First-principles data

ωB97M-V//ωB97X-D3(BJ) predicts that gaseous WCl5(SH) (name: pentachloro(sulfanyl)tungsten) has a sulfur 3p content of the orbital vacated by vertical electron removal of 67 %, a chlorine 3p content of the orbital vacated by vertical electron removal of 26 %, a tungsten 5d content of the orbital vacated by vertical electron removal of 6 % and a r.m.s. radius of the orbital that loses an electron on vertical ionisation of 2.0 Å. LAK gives La on Hf's site in a stack of amorphous HfO2 and amorphous SiO2 between TiN(001) electrodes with 1.7 more O per nm² (2.9 Å from the electrode surface plane at interface 1 (a-HfO2), coordinated by 1 N + 6 O, 8.6×10¹³ cm⁻²) (remark: one site in one model) an electron transfer to the electrode from the defect (QTAIM/Bader), number of electrons of -0.51 and a net atomic charge of La from Bader analysis of 2.11 e. r²SCAN ΔSCF gives an In atom (with a share of the trapped electrons; neighbours O at 2.13, 2.13, 2.22, 2.52 and 2.63 Å; nearest metal In at 3.15 Å; 1.77 Å from the defect) at an O vacancy (charge 0; the missing O was bonded to 3 In; nearest metals In at 1.8 Å, In at 1.8 Å, In at 2.1 Å, Ga at 3.6 Å and Zn at 3.7 Å) in amorphous mixed oxide of indium, gallium and zinc in the atomic proportions 3:1:2 (remark: not checked against measurements; a learned potential made the glass) a core-electron binding energy shift ΔCEBE of In 3d from the In mean in the defect-free film of -0.39 eV. RPBE on r²SCAN geometries gives Al_Si in Ti3SiC2 (titanium silicon carbide) [P6_3/mmc, no. 194] (remark: not checked against measurements) a heat of solution of aluminum (references: bulk Al and bulk Si) of 0.27 eV.